BaZrO₃ (perovskite, 8 f.u. cell, 1 Mg in place of Ba), stress-free, space group Amm2, pseudocubic axes a ≤ b ≤ c by DFT-PBEsol (remark: the same calculation in r2SCAN+rVV10 missed its lab check; the cell is polar, so this may be a frozen ferroelectric's response) → frequency of the soft mode polarized along a 105 cm⁻¹, frequency of the b-polarised soft phonon 217 cm⁻¹, c-axis soft-mode frequency 217 cm⁻¹, soft-mode share of the a-axis lattice permittivity 0.12, soft-mode fraction of the ionic dielectric constant along b 0.17, soft-mode fraction of the ionic dielectric constant along c 0.17
rutile TiO2 with 4 interstitial H and 1 Ti vacancy in 16 formula units, lowest arrangement found, stress-free, space group P1, the ideal rutile cell's axes a ≤ b by DFT-PBEsol (remark: the same calculation in r2SCAN+rVV10 missed its lab check; the rutile cell can't hold a distortion that may lower it; the cell is polar, so this may be a frozen ferroelectric's response; undoped rutile TiO2 comes out much too soft) → frequency of the soft mode polarized along a 50 cm⁻¹, frequency of the b-polarised soft phonon 61 cm⁻¹, c-axis soft-mode frequency 50 cm⁻¹, soft-mode share of the a-axis lattice permittivity 0.21, soft-mode fraction of the ionic dielectric constant along b 0.21, soft-mode fraction of the ionic dielectric constant along c 0.66
perovskite BaTiO3 with 1 La for Ba and 1 Sc for Ti in 8 formula units, one quasi-random cell, stress-free, space group R3m, pseudocubic axes a ≤ b ≤ c by DFT (LDA) (remark: the same calculation in r2SCAN+rVV10 missed its lab check; the cell is polar, so this may be a frozen ferroelectric's response) → frequency of the soft mode polarized along a 75 cm⁻¹, frequency of the b-polarised soft phonon 75 cm⁻¹, c-axis soft-mode frequency 75 cm⁻¹, soft-mode share of the a-axis lattice permittivity 0.14, soft-mode fraction of the ionic dielectric constant along b 0.14, soft-mode fraction of the ionic dielectric constant along c 0.14
perovskite-structured GdScO₃, (111) film at 0% biaxial strain, space group Pnma, pseudocubic axes a ≤ b ≤ c by DFT (LDA) (remark: the same calculation in r2SCAN+rVV10 missed its lab check; functionals give different space groups; r2SCAN+rVV10 missed a lab check of how strain shifts anatase's soft mode) → frequency of the soft mode polarized along a 117 cm⁻¹, frequency of the b-polarised soft phonon 161 cm⁻¹, c-axis soft-mode frequency 161 cm⁻¹, soft-mode share of the a-axis lattice permittivity 0.67, soft-mode fraction of the ionic dielectric constant along b 0.28, soft-mode fraction of the ionic dielectric constant along c 0.28
2 B_Mg + 1 V_Mg in 16-formula-unit rock-salt MgO, lowest arrangement found, stress-free, space group Fmm2, pseudocubic axes a ≤ b ≤ c by DFT (LDA) (remark: the same calculation in r2SCAN+rVV10 missed its lab check) → frequency of the soft mode polarized along a 468 cm⁻¹, frequency of the b-polarised soft phonon 468 cm⁻¹, c-axis soft-mode frequency 200 cm⁻¹, soft-mode share of the a-axis lattice permittivity 0.10, soft-mode fraction of the ionic dielectric constant along b 0.10, soft-mode fraction of the ionic dielectric constant along c 0.40
Ca-substituted Ruddlesden-Popper Sr₄Ti₃O₁₀ (1 Ca on Sr sites per 2 f.u.), unstressed, P1 symmetry, parent RP cell axes ordered a ≤ b by DFT-PBEsol (remark: the same calculation in r2SCAN+rVV10 missed its lab check; the cell is polar, so this may be a frozen ferroelectric's response) → frequency of the soft mode polarized along a 59 cm⁻¹, frequency of the b-polarised soft phonon 59 cm⁻¹, c-axis soft-mode frequency 181 cm⁻¹, soft-mode share of the a-axis lattice permittivity 0.52, soft-mode fraction of the ionic dielectric constant along b 0.11, soft-mode fraction of the ionic dielectric constant along c 0.18
perovskite CaTiO₃ with 1 Ca replaced by Bi and 1 Ti by Sc in a supercell of 8 formula units, one special quasirandom structure, stress-free, space group P1, pseudo-cubic axes ordered a ≤ b ≤ c by r²SCAN+rVV10 (remark: this method missed its lab check; the perovskite cell's tilts and polarity may come from its cation order; functionals disagree on how polar it is; the cell is polar, so this may be a frozen ferroelectric's response) → frequency of the soft mode polarized along a 113 cm⁻¹, frequency of the b-polarised soft phonon 102 cm⁻¹, c-axis soft-mode frequency 129 cm⁻¹, soft-mode share of the a-axis lattice permittivity 0.39, soft-mode fraction of the ionic dielectric constant along b 0.24, soft-mode fraction of the ionic dielectric constant along c 0.33
perovskite-structured PbTiO₃, (110) film, 0% epitaxial strain, P1 structure, pseudocubic cell with a ≤ b by DFT (LDA) (remark: the same calculation in r2SCAN+rVV10 missed its lab check; the cell is polar, so this may be a frozen ferroelectric's response; r2SCAN+rVV10 missed a lab check of how strain shifts anatase's soft mode) → frequency of the soft mode polarized along a 70 cm⁻¹, frequency of the b-polarised soft phonon 48 cm⁻¹, c-axis soft-mode frequency 48 cm⁻¹, soft-mode share of the a-axis lattice permittivity 0.78, soft-mode fraction of the ionic dielectric constant along b 0.53, soft-mode fraction of the ionic dielectric constant along c 0.92